First-principles data

At the r²SCAN level, VAgLi₂Se₄ [I4̄, tetragonal] shows a conduction-band effective mass parallel to the ab plane of 1.1 m0 and an effective electron mass in the c direction of 1.3 m0.
According to r²SCAN, YPtGa [Pnma] has a free-carrier plasma frequency of 4.05 eV, a root-mean-square Fermi velocity of 4.83 ×10⁵ m/s, a resistivity–mean free path product (ρλ) of 15.4 ×10⁻¹⁶ Ω m², a smallest principal plasma frequency of 3.43 eV, an ωp,max of 4.39 eV and a ρλ along the most favorable axis of 12.5 ×10⁻¹⁶ Ω m².
At the r2SCAN+rVV10 level, ReCsBrCl₃ [Ama2, orthorhombic] shows a me* of 37.00 m0.
According to r²SCAN, ReFr₅O₆ [C2/m, monoclinic] has a ΔE_hull of 16 meV atom⁻¹, a density of 8.23 g/cm^3 and a SOC-corrected formation energy of -1.682 eV atom⁻¹.
According to r²SCAN, YPtAl [Pnma] has a (ρλ)_max (worst transport axis) of 25.5 ×10⁻¹⁶ Ω m².
According to r²SCAN, InMg₅ [Cm, monoclinic] has a mean Bader effective charge QB of Mg of 0.43 e and a mean Bader effective charge QB of In of -2.13 e.
According to r²SCAN, Sr₆BiAlB₆O₁₈ [R3̄, rhombohedral] has a mean Bader effective charge QB of Sr of 1.66 e, a mean Bader effective charge QB of Bi of 2.03 e, a mean Bader effective charge QB of Al of 2.61 e, a mean Bader effective charge QB of B of 2.39 e and a mean Bader effective charge QB of O of -1.61 e.
According to r²SCAN, NiCoAs [Pnma, orthorhombic] has a Ni quadrupolar coupling magnitude of 9.81 MHz, a position of the highest-frequency peak in the nickel NQR spectrum of 5.26 MHz, an As-site Vzz of -7.87 ×10²¹ V/m², an EFG asymmetry parameter η at the As site of 0.59, an As quadrupolar coupling magnitude of 59.2 MHz and a position of the highest-frequency peak in the arsenic NQR spectrum of 31.3 MHz.
According to r2SCAN+rVV10 shifted to the HSE06 gap, SmH2I [R-3m] has a refractive index for 589 nm light polarised normal to the c axis of 2.67 and a real part of the refractive index for E ∥ c at 589 nm of 2.48.
According to r²SCAN, Zn₆CuPt₂ [C2/m, monoclinic] has a color coordinate L* of 83, a CIELAB a* of 1, a b* of 5 and a metric chroma C*ab of 5.
At the r²SCAN level, Li₆SeBr₂Cl₂ [C2/m, monoclinic] shows a ΔE_hull of 74 meV atom⁻¹, an energy of cohesion of 3.27 eV atom⁻¹ and a density of 2.28 g/cm^3.
At the r2SCAN+rVV10 level, BiYTe [P4/nmm, tetragonal] shows an ε2 at 0.5 eV excluding the intraband (Drude) term of 12, an ε2 at 0.75 eV excluding the intraband (Drude) term of 15, an ε2 at 1 eV excluding the intraband (Drude) term of 14, an ε2 at 1.25 eV excluding the intraband (Drude) term of 7.6, an ε2 at 1.5 eV excluding the intraband (Drude) term of 5.8 and an ε2 at 2 eV excluding the intraband (Drude) term of 5.5.
At the r²SCAN level, GaZnAg [P3m1, trigonal] shows a shear modulus μ of 14.9 GPa, an E of 42.4 GPa, a Poisson's ratio of 0.42, a density of 8.28 g/cm^3, a bulk modulus under hydrostatic loading of 84.6 GPa and a universal anisotropy factor AU of 6.7.
According to r²SCAN, LaNiAg [Cmcm] has a 400–700 nm absorption cross section per volume of a sphere in water in the small-particle limit of 19 μm²/μm³ and a 700–1350 nm absorption cross section per volume of a sphere in water in the small-particle limit of 5.6 μm²/μm³.
At the r²SCAN level, InMgLa₂N [P4/mmm, tetragonal] shows a per-atom electron population of the occupied In(5p) states of 2.5, an occupied In 5p band centre relative to EF of -1.13 eV, a per-atom electron population of the occupied N(2p) states of 4.2 and an occupied N 2p band centre relative to EF of -3.11 eV.
At the r²SCAN level, Co2Pd2O7 [Fd-3m] shows a TC of 170 K, a mean-field ordering temperature of 215 K, a Curie–Weiss temperature of 215 K and a width of the magnon spectrum of 76 meV.